formula & symmetry & system & functional & density of states within about 0.4 eV of the Fermi level [states/eV per atom] \\
\hline
NiAs-type titanium monoselenide & - & - & rev-vdW-DF2 & 0.717 \\
monoclinic AuPt$_{4}$Sn & #11 & Al incorporated on the Pt sublattice (next to 1 Au, 10 Pt and 1 Sn), 1 out of 16 & r²SCAN+SOC & 0.436 \\